Simulation summary

Q: What does transition-state theory on HSE06-D3(BJ)//r2SCAN+rVV10 give for the reaction Ru(chd)(CO)3 → Ru(chd)(CO)2* + CO (Ru(chd)(CO)3 = tricarbonyl(1,3-cyclohexadiene)ruthenium) on amorphous WO3 surface bearing 4.1 OH groups per square nanometer, a model of the native oxide on W metal (surface cell area 1.46 nm², p = 10 Pa) (remark: r2SCAN+rVV10 missed its lab check on sticking probabilities; a lower path may exist; one patch of a glass that a learned potential made)?
A: The kB T² d ln k/dT for the reaction from the adsorbed state at 250 °C is 1.84 eV, the log10(k/s⁻¹) from the adsorbed state at 250 °C is -3.6, the log10 of the reverse rate constant in s⁻¹ at 250 °C is 6.6 and the log10 of the reaction probability per surface collision at 250 °C is -13.4.

Task: estimate the transition-state theory on ωB97M-V//r2SCAN+rVV10 result for the reaction Hf(NMe2)4 → HfC8H24N4(H)* (in which the surface's O-H bond parts, with what it took from the surface in brackets; Hf(NMe2)4 = tetrakis(dimethylamido)hafnium) at a full inhibitor layer of HCOOH (bound by HCOOH + OH* → CHO2* + H2O; 6.7 per nm²), less one molecule per cell, on a-HfO2 (6.7 OH/nm²) (surface cell area 1.19 nm², p = 10 Pa) (remark: not checked against measurements; an unconfirmed saddle; one patch of a glass that a learned potential made; with estimated vibrations).
Answer: log10(k/s⁻¹) from the adsorbed state at 250 °C 3.8

Task: estimate the transition-state theory on HSE06-D3(BJ)//r2SCAN+rVV10 result for the reaction O-H* + MoCl5 → O-MoCl4* + HCl at a full inhibitor layer of (dimethylamino)dimethyl(3,3,3-trifluoropropyl)silane (bound by SiMe2(C2H4CF3)(NMe2) + H* → SiC5H10F3* + C2H7N; 2.1 per nm²), less one molecule per cell, on a-SiO2 (4.1 OH/nm²) (surface cell area 1.45 nm², p = 10 Pa) (remark: not checked against measurements; one patch of a glass that a learned potential made; the slab has a lower form; with estimated vibrations).
Answer: log10 of the net turnover frequency in s⁻¹ at 250 °C, neglecting competing reactions 0.4, log10 of the net turnover frequency in s⁻¹ at 400 °C, neglecting competing reactions 0.1 and log10 of the net turnover frequency in s⁻¹ at 550 °C, neglecting competing reactions 0.0

Task: estimate the r2SCAN+rVV10 result for a full inhibitor layer of 3-hexyne (bound by hexyne → C6H10*) on disordered RuO2 layer on Ru(0001), with 3.8 OH per nm² (a model of ruthenium's native oxide) (1.57 nm² cell, 0.6 molecules per nm²) (remark: one more molecule would fit; one patch of a glass that a learned potential made).
Answer: mean d(C-O) of the bonds to the surface 1.35 Å, mean qB of the largest adsorbed fragment of each molecule 1.42 e and change in the cell's dipole moment from the uninhibited surface (positive if its positive end points outward) 0.80 e Å

Task: estimate the r2SCAN+rVV10 result for MoOCl4 adsorbed on Si(110), with one H on each top Si atom (1.25 nm² cell) (remark: an electron probably moves on adsorption).
Answer: nearest-neighbor distance from the molecule's Mo to surface H 2.85 Å

Task: estimate the transition-state theory on rev-vdW-DF2//r2SCAN+rVV10 result for the reaction C2F3O* → CF3* + CO* at a full inhibitor layer of CF3COOH (bound by CF3COOH → C2OF3* + O* + ½ H2; 3.4 per nm²) on bare W(110) (1.48 nm² cell) (remark: r2SCAN+rVV10 missed its lab check on layers' densities and losses; the products may lie far above their lowest places; with estimated vibrations).
Answer: log10 of the reverse rate constant in s⁻¹ at 250 °C 6.7

Task: estimate the transition-state theory on r2SCAN+rVV10 result for the reaction [C8H17O3P]H* + HfCp(NMe2)3 → [C8H17O3P]Hf(C5H5)(NMe2)2* + HNMe2 (HfCp(NMe2)3 = (cyclopentadienyl)tris(dimethylamido)hafnium) at a full inhibitor layer of octylphosphonic acid (bound by OctPO3H2 → PC8H18O3* + ½ H2; 5.4 per nm²), less one molecule per cell, on pristine Cu(111) (surface cell area 1.48 nm², p = 10 Pa) (remark: not checked against measurements; a structure isn't fully relaxed; from a constrained structure, not a true saddle; the reference layer relaxed to a lower form; the top may be a constrained point on the way into the layer; with estimated vibrations).
Answer: kB T² d ln k/dT for the reaction from the adsorbed state at 250 °C 3.63 eV, lg(A/s⁻¹) for the forward reaction of the adsorbed reactant, T = 250 °C 12.7, log10(k/s⁻¹) from the adsorbed state at 250 °C -22.2 and log10 of the reaction probability per surface collision at 250 °C -36.6

Task: estimate the transition-state theory on optB88-vdW//r2SCAN+rVV10 result for the reaction MoCl5 → MoCl4* + Cl* at a full inhibitor layer of pinacolborane (bound by HBpin → BC6H12O2* + ½ H2; 2.6 per nm²) on bare Mo(110) (1.54 nm² cell, gas at 10 Pa) (remark: not checked against measurements; each molecule is taken to wait as the bound ion; from a constrained structure, not a true saddle; the adsorbed precursor is ionized, so this holds only at about one per cell; the top may be a constrained point on the way into the layer; with estimated vibrations).
Answer: kB T² d ln k/dT for the reaction from the adsorbed state at 400 °C 1.96 eV and log10(k/s⁻¹) from the adsorbed state at 400 °C -2.3

Q: What does rev-vdW-DF2//r2SCAN+rVV10 give for the reaction RuCp2 → Ru(C5H5)* + C5H5* (RuCp2 = bis(cyclopentadienyl)ruthenium) on pristine Ir(111) (1.02 nm² supercell) (remark: r2SCAN+rVV10 missed its lab check on barriers; from a constrained structure, not a true saddle)?
A: The transition-state energy relative to the separated reactants is -0.43 eV.

Q: What does transition-state theory on r2SCAN+rVV10 give for MoCl5 adsorbed on a full inhibitor layer of pyridine (bound by pyridine → C5H4N* + H*; 2.0 per nm²), less one molecule per cell, on amorphous MoO3 surface bearing 4.1 OH groups per square nanometer, a model of the native oxide on Mo metal (surface cell area 1.46 nm², p = 10 Pa) (remark: not checked against measurements; its electronic state is in doubt; one patch of a glass that a learned potential made; with estimated vibrations)?
A: The log10 of the equilibrium site occupancy (fraction of sites) by the intact molecule at 400 °C, neglecting reactions is -0.2.

Q: What does transition-state theory on optB88-vdW//r2SCAN+rVV10 give for the reaction GeCl4 → GeCl3* + Cl* (opening one of the surface's Si-Ge bonds) on Si0.5Ge0.5(100)-(2×1) with the dangling bond of each dimer atom saturated by one H (surface cell area 1.22 nm², p = 10 Pa) (remark: r2SCAN+rVV10 missed its lab check on sticking probabilities; a lower path may exist; an upper limit; one random arrangement of the alloy; other bonds change too; with estimated vibrations)?
A: The log10(k/s⁻¹) from the adsorbed state at 250 °C is 1.0.

Q: What does transition-state theory on rev-vdW-DF2//r2SCAN+rVV10 give for the reaction Ru(tmm)(CO)3 → C7H5O3Ru* + H* (by C-H scission, and then H2O leaves to the gas; Ru(tmm)(CO)3 = tricarbonyl(trimethylenemethane)ruthenium) at a full inhibitor layer of ethanol (bound by EtOH + OH* → C2H5O* + H2O; 5.7 per nm²), less one molecule per cell, on Co native oxide surface model: wurtzite CoO(0001), 5.7 OH/nm², all bridging (surface cell area 1.40 nm², p = 10 Pa) (remark: not checked against measurements; from a constrained structure, not a true saddle; the inhibitors move aside, over an unknown barrier; this method nearly closes the oxide's gap; with estimated vibrations)?
A: The kB T² d ln k/dT for the reaction from the adsorbed state at 250 °C is 2.01 eV, the log10(k/s⁻¹) from the adsorbed state at 250 °C is -6.4 and the log10 of the reaction probability per surface collision at 250 °C is -22.8.

Task: estimate the transition-state theory on HSE06-D3(BJ)//r2SCAN+rVV10 result for tris(acetylacetonato)iridium adsorbed on amorphous Si3N4 with 4.3 NH2 and 4.3 NH per nm² (2.33 nm² cell) (remark: not checked against measurements; one patch of a glass that a learned potential made; the slab has a lower form).
Answer: activation energy for molecular desorption from the Arrhenius equation at 250 °C 1.13 eV, log10 of the rate constant for non-dissociative desorption in s⁻¹ at 150 °C 5.8, log10 of the rate constant for non-dissociative desorption in s⁻¹ at 250 °C 8.4, log10 of the rate constant for non-dissociative desorption in s⁻¹ at 350 °C 10.1 and log10 of the rate constant for non-dissociative desorption in s⁻¹ at 450 °C 11.3

Q: What does r2SCAN+rVV10 give for the reaction [C6H6N]* + Mo(cht)(CO)3 → [C6H6N]Mo(cht)(CO)2* + CO (Mo(cht)(CO)3 = tricarbonyl(cycloheptatriene)molybdenum) at a full inhibitor layer of aniline (bound by aniline → C6H6N* + ½ H2; 4.5 per nm²) on TiN(100) (clean surface) (1.78 nm² supercell) (remark: not checked against measurements; from a constrained structure, not a true saddle)?
A: The transition-state energy relative to the separated reactants is 4.56 eV and the energy barrier with respect to the adsorbed state is 5.08 eV.

Task: estimate the transition-state theory on r2SCAN+rVV10 result for the reaction O-H* + Ru(dmpd)2 → O-Ru(dmpd)* + Hdmpd (Ru(dmpd)2 = bis(2,4-dimethylpentadienyl)ruthenium) on amorphous Al2O3 with 7.2 OH per nm² (2.22 nm² cell, gas at 10 Pa) (remark: this method missed its lab check on sticking probabilities; a lower path may exist; one patch of a glass that a learned potential made; the saddle may be that of another motion; the slab has a lower form).
Answer: kB T² d ln k/dT for the reaction from the adsorbed state at 250 °C 1.26 eV, lg(A/s⁻¹) for the forward reaction of the adsorbed reactant, T = 250 °C 11.9, log10(k/s⁻¹) from the adsorbed state at 250 °C -0.2, log10 of the reverse rate constant in s⁻¹ at 250 °C 8.1 and log10 of the reaction probability per surface collision at 250 °C -8.0

Q: What does transition-state theory on r2SCAN+rVV10 give for the reaction MoO2Cl2 → MoO2Cl* + Cl* at a full inhibitor layer of aniline (bound by aniline → C6H6N* + ½ H2; 3.9 per nm²) on clean distorted cubic-phase TaN(100) (surface cell area 1.54 nm², p = 10 Pa) (remark: not checked against measurements; a surface atom is drawn up, over an unknown barrier; from a constrained structure, not a true saddle; its electronic state is in doubt; the adsorbed precursor is ionized, so this holds only at about one per cell; the ideal slab's distortion is peculiar to this cell; the product can fall back, so it assumes a further step that takes 1 s; the top may be a constrained point on the way into the layer; with estimated vibrations)?
A: The log10 of the net turnover frequency in s⁻¹ at 250 °C, neglecting competing reactions is -3.3, the log10 of the net turnover frequency in s⁻¹ at 400 °C, neglecting competing reactions is -5.3 and the log10 of the net turnover frequency in s⁻¹ at 550 °C, neglecting competing reactions is -7.0.